Calculated properties

r²SCAN gives beta-Fe2PO5 (uniaxial [001] strain of -0.8%) a mean lateral strain ε_lat of 0.222 %.
rev-vdW-DF2 predicts that trigonal Mo3 Se6 Te2 W1 [P3m1] (uniaxial [1-100] strain of -2%) has a mean lateral strain ε_lat of 0.416 %.
GGA-PBEsol predicts that tetragonal yttrium nickel silicide (YNi2Si2) [I4/mmm] (uniaxial [001] strain of -1%) has a mean lateral strain ε_lat of 0.344 %.
r²SCAN gives rhombohedral potassium cadmium phosphide (K4CdP2) [R-3m] (uniaxial [11-20] strain of -1.6%) a mean lateral strain ε_lat of 0.378 %.